DFT results

PBEsol run on orthorhombic TiWRuAl3 [Amm2, #38] finished: bulk modulus B = 173 GPa
PBEsol run on Cs3Ta2BiO9 [P-3m1] finished: bulk modulus B = 147 GPa
PBEsol run on hexagonal LuCuO2 [P63/mmc, #194] finished: bulk modulus B = 135 GPa
PET-MAD-S 1.6 (machine-learned potential) run on tetragonal BeZn4Te5 [I-4m2, #119] finished: bulk modulus B = 49 GPa
HISS run on tetragonal LaYS2 [P4/mmm, #123] finished: bulk modulus B = 95 GPa
MACE-MPA-0+D3(BJ) (machine-learned potential) run on tetragonal RbK2OCl [P4/mbm, #127] finished: bulk modulus B = 25 GPa
PBEsol run on tetragonal BaRuN [P42/mmc, #131] finished: bulk modulus B = 104 GPa
LDA run on KTlTe2 [I4/mcm] finished: bulk modulus B = 23 GPa
SevenNet-l3i5 (machine-learned potential) run on PtAg3Zn4 [P4/mmm] finished: bulk modulus B = 103 GPa
PBEsol run on orthorhombic Na2HgBr3Cl [Amm2, #38] finished: bulk modulus B = 15 GPa
PBEsol run on monoclinic MnFe2Pt3 [P2/m, #10] (remark: not the ground state) finished: bulk modulus B = 207 GPa
PBEsol run on Zn5Se4Te [Imm2] finished: bulk modulus B = 61 GPa
PBEsol run on orthorhombic In5GaP6 [C222, #21] finished: bulk modulus B = 69 GPa
PBEsol run on trigonal MoHf2C3 [P3m1, #156] finished: bulk modulus B = 189 GPa
r2SCAN run on tetragonal ScSi2NbO8 [I-4m2, #119] finished: bulk modulus B = 232 GPa
BEEF-vdW run on orthorhombic Rb2Ag2TiSe4 [C222, #21] finished: bulk modulus B = 20 GPa